| formula | symmetry | case | functional | remark | result |
|---|---|---|---|---|---|
| InCdAgSe3 | No. 9 | - | r2SCAN meta-GGA | doubtful | hole effective mass mh* harmonically averaged over directions 0.160 m_e |
| Al2InSb3 | No. 44 | +2.25% shear strain between [010] and [100] | DFT-LDA | - | hole effective mass mh* harmonically averaged over directions 0.095 m_e; strain energy 0.945 meV per atom; shear stress σs 0.449 GPa |
| C4H9NO4Se | No. 7 | at 1 GPa | r2SCAN meta-GGA | - | hole effective mass mh* harmonically averaged over directions 2.021 m_e |
| AuCsSe2 | No. 127 | at 2 GPa | AK13 | - | hole effective mass mh* harmonically averaged over directions 1.335 m_e |
| K3BrI2 | No. 44 | - | HSE06 hybrid DFT | doubtful | hole effective mass mh* harmonically averaged over directions 4.772 m_e |
| Zn2SSe | R3m | - | DFT (PBEsol) | - | hole effective mass mh* harmonically averaged over directions 0.279 m_e |
| SnCuCl3 | No. 6 | - | TASK | doubtful | hole effective mass mh* harmonically averaged over directions 1.917 m_e |
| CaBr2 | R-3m | on the lattice of SrBr2 | rev-vdW-DF2 | - | hole effective mass mh* harmonically averaged over directions 1.139 m_e |